{"compound": "SnLi2O3", "space_group": "C2/c", "system": "temperature: 300", "method": "Boltzmann equation in PET-MAD, on a structure that the potential relaxed and DFT didn't", "mean lattice thermal conductivity κ_L at 300 K (BTE, machine learning potential) [W/m-K]": 1.93, "lattice contribution to the thermal conductivity at 300 K, maximum over all directions (Boltzmann transport, machine-learnt potential) [W/m-K]": 2.16, "MLIP-BTE phonon thermal conductivity at 300 K, minimised over all directions [W/m-K]": 1.67, "κ_L,max/κ_L,min at 300 K (MLIP, BTE)": 1.29, "isotopically pure mean κ_L at 300 K (MLIP, BTE) [W/m-K]": 1.94, "average fractional linewidth Γ/ω at T = 300 K from the phonon BTE with an ML potential [%]": 7.8}
{"compound": "Y5GeSi2", "space_group": "Cmcm", "method": "r²SCAN+rVV10", "magnetic moment per atom [μB per atom]": 0.0}
{"compound": "BiAuBa2", "space_group": "Fm-3m", "method": "HSE", "calculated E_gap [eV]": 0.8}
{"compound": "Ga2Mn2S5", "space_group": "P-3m1", "method": "r²SCAN", "crystallographic density D_x [g/cm3]": 3.72, "ΔE vs. competing phases [meV per atom]": 25, "cohesive energy per atom [eV atom⁻¹]": 3.93, "experiment": "density = 3.73 g/cm³ (trigonal)"}
{"compound": "BeSiF6", "space_group": "Imm2", "method": "r²SCAN", "crystallographic density D_x [g/cm3]": 2.77, "ΔE vs. competing phases [meV per atom]": 94, "cohesive energy per atom [eV atom⁻¹]": 5.05}
{"compound": "CaCuSbAs", "space_group": "P4/nmm", "method": "r²SCAN+rVV10", "magnetic moment per atom [μB per atom]": 0.0}
{"compound": "NiLaAsH2", "space_group": "P-6m2", "method": "r²SCAN", "calculated E_gap [eV]": 0.0}
{"compound": "B2 GaCo", "space_group": "Pm-3m", "method": "r²SCAN", "site magnetic moment (max.) [μB]": 0.72, "spontaneous magnetization [T]": 0.00, "spin polarization ratio at the Fermi energy (absolute value) [%]": 0.0, "ferromagnetic stabilization energy relative to the lowest competing magnetic order [meV per magnetic atom]": -39}
{"compound": "Be22RuHf6", "space_group": "Fm-3m", "method": "r²SCAN", "magnetic moment per atom [μB per atom]": 0.0}
{"compound": "BeNb2Ge", "space_group": "P2_1/m", "method": "r²SCAN", "enthalpy of formation [eV atom⁻¹]": -0.3}
{"compound": "TiMgCa3N4", "space_group": "P-1", "method": "HSE", "calculated minimum direct energy gap [eV]": 3.15}
{"compound": "Sn2Ta2O7", "space_group": "I41md", "method": "HSE", "calculated E_gap [eV]": 2.6}
{"compound": "In3Cs2", "space_group": "I4/mmm", "method": "r²SCAN", "Q_LSP (−ε′/ε″) at 532 nm": 0.21, "spectral reflectance at 532 nm [%]": 56, "light transmittance τ_v of a layer of thickness 10 nm under daylight illumination [%]": 24, "reflectance difference between polarizations at 532 nm [points]": 6}
{"compound": "K2Si2O5", "space_group": "C2/c", "method": "HSE", "calculated minimum direct energy gap [eV]": 5.96}
{"compound": "ThYAs2", "space_group": "R-3m", "method": "r²SCAN", "r2SCAN resistivity of a square wire of width 8 nm at 300 K [uOhm cm]": 39.5}
{"compound": "GeSb2Se3S", "space_group": "R3m", "method": "r²SCAN+rVV10", "enthalpy of formation [eV atom⁻¹]": -0.2}